Simulation summary

formula  space group  case  method  result
4H-ZnS  P63mc  -  hybrid DFT (HSE06)  HSE06 birefringence at 193 nm 0.014; HSE06 refractive index at 193 nm 2.94
F₅InZr  Cmce, #64  wavelength: 193  hybrid DFT (HSE06)  HSE06 birefringence at 193 nm 1.276
AgCs₂F₄  Cmce, #64  -  hybrid DFT (HSE06)  HSE06 birefringence at 193 nm 0.218; HSE06 refractive index at 193 nm 1.47